Simulation summary

trigonal Re3WSe2Te6 (space group P3m1) was studied in rev-vdW-DF2 (remark: doubtful), where its maximum site-projected spin moment equals 0.291 Bohr magnetons.

tetragonal Co2IrRu (space group P4/mmm) was studied in PBEsol, where its net magnetic moment μ equals 0.42 μB/atom.

Within LDA, Li6FeCl8 (space group Fm-3m) is found to have an average volume per atom of 16.4 Å^3/atom.

monoclinic MoHfGaAlO8 (space group Cm) was studied in GLLB-SC (remark: doubtful), where its average electron effective mass equals 2.11 m_0.

α-Zr was studied in PBEsol, where its electronic DOS in a window of about ±0.2 eV centered on the Fermi energy equals 1.022 states/eV per atom, its ⟨vF⟩ equals 3.340 10⁵ m/s, its Drude plasma energy ħω_p averaged over directions equals 4.143 eV, its ab-plane unscreened plasma frequency equals 3.963 eV, its bare c-axis plasma frequency ωp,c equals 4.482 eV and its bulk resistivity × MFP, directional mean equals 12.48 10⁻¹⁶ Ω m².

Within PBE, monoclinic Hf3CN2 (space group C2/m) (C2/m atomic arrangement with 39% mixed pairs) is found to have an average volume per atom of 12.0 Å^3/atom.

Within PBEsol, tetragonal Mn2Sb (space group P4/nmm) (ferromagnetically ordered) is found to have an a of 3.872 Å and a crystal density of 8.165 g/cm3. Experimentally, Mn2Sb (P4/nmm) has a = 4.1 Å. Experimentally, Mn2Sb (tetragonal, P4/nmm) has a density of 7 g/cm³ (298 K).

Within GFN1-xTB (tight binding), fluorite-type CoSi2 (-1.5% [110] uniaxial strain) is found to have a strain energy per atom of 1.044 meV per atom and a uniaxial stress σ (positive in tension) of -1.640 GPa.

AlB2N3 (space group Fmm2) was studied in HSE06@PBE, where its theoretical minimum direct band gap equals 4.944 eV.

Within LDA, scheelite-type TcNaO4 (space group I4_1/a) is found to have an average volume per atom of 12.5 Å^3/atom.

rhombohedral Sn2SSe (space group R-3m) was studied in PET-OMat-S (machine-learned potential), where its average volume per atom equals 26.4 Å^3/atom.

Within PET-OMat-S (machine-learned potential), trigonal PtCoTe2 (space group P-3m1) (remark: without LO-TO splitting) is found to have a maximum zone-center phonon frequency (no LO-TO splitting) of 187 1/cm.

orthorhombic Mo3VSe8 (space group Imm2) was studied in LAK, where its electronic DOS in a window of about ±0.4 eV centered on the Fermi energy equals 0.314 states/eV per atom.

Within PBEsol, orthorhombic Sn2NiPdCu4 (space group Pmm2) (-3% biaxial strain in (001), no Poisson relaxation) is found to have an electronic DOS in a window of about ±0.2 eV centered on the Fermi energy of 0.360 states/eV per atom, a strain energy per atom of 30.03 meV per atom and an average of the two in-plane principal stresses (tension taken as positive) of -12.29 GPa.

Within PBEsol, trigonal Al6N5P (space group P3m1) is found to have an average volume per atom of 11.7 Å^3/atom.

trigonal WNb6C2N5 (space group P3m1) was studied in AM05, where its electronic DOS in a window of about ±0.4 eV centered on the Fermi energy equals 0.289 states/eV per atom.